Within PBE, Pt2NiPdGe4 (space group Pm) (2 + 2 superlattice) (remark: doubtful: differences from other cells or methods may come from unequal k-meshes, smearings or other settings) is found to have a D(E) averaged from about 0.4 eV below to about 0.4 eV above EF of 0.321 states/eV per atom.

A two-dimensional (2D) nanosheet of InGaS2 (bilayer, 0° twist, S at the hollow site) was studied in HSE06@PBE, where its calculated Eg^dir equals 2.267 eV.

Within AM05, Pt3PdSi4 (space group No. 6) (remark: doubtful: it includes the strain energy of another functional's geometry) is found to have a formation energy of -0.69 eV/atom.

Within r2SCAN, Co2Ni2SiGe3 (space group No. 6) ((1+1) SL) is found to have a formation energy of -0.24 eV/atom.

CaH2 (space group No. 225) was studied in PBE+D3(BJ), where its G_VRH equals 33.74 GPa, its Young's modulus (Voigt–Reuss–Hill average) equals 81.62 GPa, its elastic stiffness c11 equals 97.70 GPa, its elastic stiffness c12 equals 21.38 GPa, its elastic stiffness c44 equals 31.08 GPa and its polycrystalline Poisson's ratio ν (Hill average) equals 0.209.

GeSnO4 (space group No. 11) was studied in RPBE (remark: doubtful), where its reciprocal of the direction-averaged inverse hole effective mass equals 2.574 mₑ.

Co6NiPd (space group No. 25) ((1+1) SL) was studied in PBEsol, where its formation energy equals 0.05 eV/atom.

Within PBEsol, zinc-blende AlP is found to have a bulk modulus B of 87 GPa. Experimentally, it has a bulk modulus of 95 GPa.

Within LDA, NiAgCu2 (space group P4/mmm) is found to have a calculated band gap of 0.00 eV.

Within PBEsol, HfVRe (space group No. 74) is found to have a cell parameter a of 5.152 angstrom, a cell parameter along the b axis of 5.183 angstrom, a c lattice constant of 7.284 angstrom, a density of 14.19 g/cm3, a mean distance to the closest neighbouring atom of 2.725 angstrom and a mean Hf–neighbor distance (16 nearest neighbors) of 3.060 angstrom.

ZrWGe2Si2 (space group No. 38) was studied in r2SCAN, where its cell parameter a equals 4.729 angstrom, its cell parameter along the b axis equals 4.743 angstrom, its c lattice constant equals 8.371 angstrom, its density equals 8.429 g/cm3, its mean distance to the closest neighbouring atom equals 2.733 angstrom and its mean W–neighbor distance (10 nearest neighbors) equals 2.757 angstrom.

NbWAl10 (space group No. 149) ((1+1) SL) was studied in PBE (remark: doubtful: it includes the strain energy of another functional's geometry), where its formation energy equals -0.19 eV/atom.

Within HSE06, a sheet of LaLuGeI2 (two layers, turned 180°, I over Ge) (remark: doubtful: the run may have ended in a false, metastable or unconverged electronic or spin state) is found to have a calculated Eg^dir of 0.553 eV.

Within PET-OMAD-S (machine-learned potential), TaNbPSbS2 (space group No. 8) ((1+1) SL) is found to have a formation energy of -0.75 eV/atom.

A sheet of MnBi2Te4 was studied in PBE, where its maximum local spin moment equals 4.279 Bohr magnetons.

BeBrCl (space group No. 46) ((1+1) SL) was studied in PBE+D3(BJ), where its density equals 2.817 g/cm3, its mean distance to the closest neighbouring atom equals 2.080 angstrom, its cell parameter a equals 5.337 angstrom, its cell parameter along the b axis equals 5.428 angstrom, its c lattice constant equals 10.12 angstrom and its mean Br–neighbor distance (2 nearest neighbors) equals 2.189 angstrom.